First-principles data

Au_6 cluster on the clean Ti-terminated TiN(111) surface, lowest form found, unreacted with the surface; RPBE (remark: the same calculation in r2SCAN+rVV10 missed its lab check; a larger cell may hold a lower, longer shape; the program warned about an electronic state; the slab's magnetism may be an artefact); binding energy per atom against isolated adatoms (positive if bound) -0.06 eV; energy to detach one atom as an isolated adatom -0.09 eV
W_3 adsorbed on Si(100)-(2×1) with every dimer terminated as OH–Si–Si–H and all OH ends on the same side of the row, lowest form found, including any reaction with the surface; DFT-PBEsol (remark: the same calculation in r2SCAN+rVV10 missed its lab check; an atom lies within the surface; includes the cost of raising sunken adatoms to the surface; it reacts with the surface, and a lower structure may well be missing); binding energy per atom against isolated adatoms (positive if bound) 0.76 eV